First-principles data

crystal	case	theory	remark	on-site spring constant k_min of boron in the most compliant direction [eV/Å²]	on-site force constant of B along the intermediate principal axis [eV/Å²]	on-site force constant of B along the stiffest direction [eV/Å²]
c-indium sesquioxide	B substitutional on In, In position with site symmetry C2, charge state q = +2, B off-centre in the optimised geometry	hybrid DFT (HSE06)	-	20.3	28.5	32.9
gallium(III) nitride	B substitutional on N, q = -1, 1 unpaired spin	DFT (PBEsol)	from a small supercell, whose images affect the defect strongly	14.8	17.3	18.8